Simulation summary

KHf$_{2}$N$_{3}$ (space group P$\bar{3}$m1)
functional: r2SCAN+rVV10
calculated density: 8.83 g/cc
E$_{coh}$: 6.46 eV per atom

Al2 Lu1 O6 Y1 (space group #31)
functional: DFT-LDA
calculated density: 7.07 g/cc

Ca$_{3}$BiBr$_{3}$ (space group Pm$\bar{3}$m)
functional: r2SCAN+rVV10
calculated density: 4.14 g/cc
formation energy with respect to competing phases: 19 meV atom⁻¹
E$_{coh}$: 3.81 eV per atom

LaRu$_{2}$Si$_{2}$ (space group I4/mmm)
functional: DFT (PBE)
calculated density: 7.34 g/cc
formation energy with respect to competing phases: -148 meV atom⁻¹
E$_{coh}$: 6.24 eV per atom
DOS at the Fermi level: 0.42 per eV per atom

GeS$_{2}$ (germanium(IV) sulfide) (space group P4$_{2}$/nmc)
functional: r2SCAN+rVV10
calculated density: 3.41 g/cc
formation energy with respect to competing phases: 26 meV atom⁻¹
E$_{coh}$: 3.78 eV per atom
measured: GeS2 (orthorhombic, Fdd2): density = 2.94 g/cm³ (287 K); GeS2 (phase not stated): cohesive energy = 3.63 eV per atom (heats of formation)

SrPt$_{3}$P (space group P4/nmm)
functional: r2SCAN meta-GGA
calculated density: 12.68 g/cc
formation energy with respect to competing phases: -31 meV atom⁻¹
E$_{coh}$: 5.38 eV per atom
DOS at the Fermi level: 0.44 per eV per atom

LaZrNb$_{8}$ (space group P4/nmm)
functional: DFT (PBE)
calculated density: 7.98 g/cc
formation energy with respect to competing phases: 36 meV atom⁻¹
E$_{coh}$: 6.60 eV per atom
DOS at the Fermi level: 1.50 per eV per atom

CsRh2Se2 (space group I4/mmm)
functional: DFT (PBE)
calculated density: 6.67 g/cc
formation energy with respect to competing phases: 59 meV atom⁻¹
E$_{coh}$: 3.96 eV per atom
DOS at the Fermi level: 1.00 per eV per atom

AlZn₂CsS₄ (space group Ima2), ISPIN = 1
functional: r2SCAN+rVV10
calculated density: 3.13 g/cc
E$_{coh}$: 3.71 eV per atom

CsSiN$_{2}$H (space group Immm)
functional: r2SCAN+rVV10
calculated density: 3.77 g/cc
formation energy with respect to competing phases: 13 meV atom⁻¹
E$_{coh}$: 4.33 eV per atom

AcPtSb (space group F-43m)
functional: r2SCAN meta-GGA
calculated density: 10.38 g/cc
formation energy with respect to competing phases: 152 meV atom⁻¹
E$_{coh}$: 5.09 eV per atom
DOS at the Fermi level: 0.00 per eV per atom

InSnO2(BO3) (space group Cmc21)
functional: r2SCAN meta-GGA
calculated density: 5.80 g/cc
formation energy with respect to competing phases: 164 meV atom⁻¹
E$_{coh}$: 5.22 eV per atom

half-Heusler YNiBi
functional: r2SCAN+rVV10
calculated density: 8.95 g/cc
formation energy with respect to competing phases: -6 meV atom⁻¹
E$_{coh}$: 4.70 eV per atom

NaBaRhSi (space group P4/nmm)
functional: r2SCAN+rVV10
calculated density: 4.01 g/cc
formation energy with respect to competing phases: -47 meV atom⁻¹
E$_{coh}$: 4.15 eV per atom
DOS at the Fermi level: 0.20 per eV per atom

LiBaPt (space group P4/nmm)
functional: r2SCAN meta-GGA
calculated density: 7.62 g/cc
E$_{coh}$: 3.73 eV per atom
DOS at the Fermi level: 0.485 per eV per atom

UMoO₆ (space group P2₁/m, No. 11)
functional: r2SCAN+rVV10
calculated density: 6.99 g/cc
formation energy with respect to competing phases: 79 meV atom⁻¹
E$_{coh}$: 6.24 eV per atom